{"formula": "m-Hf0.5Zr0.5O2 (001) slab in vacuum (P21/c, 6 cation layers)", "case": "Hf and Zr in alternate planes, 2×1 cell, bare, doped with 2 Nd for Hf and 1 O vacancy per 53 Å² cell, dopants in the second cation layer at the face with the lower vacuum level before doping", "xc": "r²SCAN+rVV10", "remark": "not checked against measurements; the doped film is only metastable; includes a move of the O vacancy to the surface", "Nd incorporation energy from hexagonal Nd2O3 with monoclinic HfO2 formed [eV per Nd]": 0.450, "doping-induced change in the vacuum-level step (face with the higher undoped vacuum level minus face with the lower) [eV]": 1.35}